Crystal	Space group	System	Functional	Remark	Gallium-69 contact hyperfine constant [MHz]	Axial hyperfine coupling constant b of ⁶⁹Ga (with A∥ = a + 2b) [MHz]
β-Ga2O3	C2/m, No. 12	Ca-Ti pair (Ca_Ga–Ti_Ga), charge +1, spin 1/2, on the Ga site with 6 O at a mean 2.00 Å and the Ga site with 6 O at a mean 2.00 Å, about C1 symmetry, nucleus: Ga with 6 O at 1.93 to 2.07 Å, 2.07 Å from the atom with the most spin	HSE06 hybrid DFT	the isotropic part lacks core polarization	-43.8	-0.56
wurtzite GaN	P63mc, No. 186	K replacing Ga (K_Ga), charge 0, spin 1, about Cs symmetry, nucleus: Ga with 4 N at 1.92 to 1.96 Å, 1.96 Å from the atom with the most spin, mean of 2 alike	PBEsol on HSE06 geometries	the isotropic part lacks core polarization	-31.2	-1.11